First-principles data

ωB97M-V/SMD//B3LYP-D4 with no outer waters gives aqueous [Cd(C6H5O7)(OH)(H2O)]²⁻ (roughly trigonal bipyramidal, singlet, ligand bound by 1 alcohol OH and 2 carboxyl O, protonated at coordinated alcohol O; ligand, in any protonation state: citrate) a q$_{IAO}$(Cd) of 1.55 e, a net IAO charge of the citrate ligand of -2.76 e, an intrinsic atomic orbital (IAO) charge of the hydroxo ligand of -0.80 e, an aqua ligand charge (IAO) of 0.01 e and a net atomic charge of the most positive H from IAO population analysis of 0.421 e.